Sr2Pd5Cd5 (space group P-6m2) | GGA-PBEsol | volume per atom: 20.8 Å³ per atom